## grain boundary diffusion of Li along the Σ5 (210)[001] symmetric tilt grain boundary in fcc Rh
DFT (PBEsol) results
remark: the same calculation in r2SCAN missed its lab check
Li_Rh–V_Rh pair migration barrier along [001]: 1.42 eV
Li_Rh–V_Rh pair migration barrier along [12̄0]: 1.82 eV
E_m(Li_i) along [001], interstitial or interstitialcy: 1.53 eV
E_m(Li_i) along [12̄0], interstitial or interstitialcy: 2.01 eV